{"compound": "HfZrCS (112̄0) surface", "space_group": "R3m", "system": "10.1 Å thick film", "method": "PBEsol", "DOS near EF (about ±0.2 eV) [states/eV per atom]": 0.473}
{"compound": "Cu₂Al₃", "space_group": "P3̄m1", "system": "Zr incorporated on the Cu sublattice (Zr(Cu)), 1 in every 18 substituted", "method": "AM05", "remark": "doubtful: it includes the strain energy of another functional's geometry", "energy of substitution [eV]": 1.60}
{"compound": "TiSnSSe₃", "space_group": "Cm", "system": "two-dimensional (2D) nanosheet, layer number N = 1", "method": "r2SCAN+D3(BJ)", "DOS near EF (about ±0.2 eV) [states/eV per atom]": 0.185}
{"compound": "ordered Sn₀.₃Ge₀.₁Si₀.₆", "space_group": "Cm", "system": "neutral Si vacancy (V(Si)) (site 6 of 6), supercell size: 30 atoms, reference: pure elements", "method": "PBEsol", "formation enthalpy [eV]": 1.50}
{"compound": "SrCaTi₂O₆", "space_group": "I4̄2m", "system": "neutral Sr-on-Ca antisite defect (Sr(Ca)), calculated in a cell of 40 atoms", "method": "r2SCAN", "mean outward relaxation of the nearest neighbours around the defect [Å]": 0.066, "maximum change in position of a host atom [Å]": 0.102}
{"compound": "In3Se2S2", "space_group": "C2/m", "system": "(010) surface, 5.8 Å film", "method": "TASK", "DOS near EF (about ±0.2 eV) [states/eV per atom]": 0.275}
{"compound": "ZnSb₂ (0 0 1) surface", "space_group": "P2₁/c", "system": "4.3 Å thick film", "method": "BEEF-vdW", "ionization potential [eV]": 5.05}
{"compound": "Ba3Cu2Si4", "space_group": "C2/m", "method": "r2SCAN-L", "remark": "doubtful: it includes the strain energy of another functional's geometry", "ΔHf [eV per atom]": -0.41}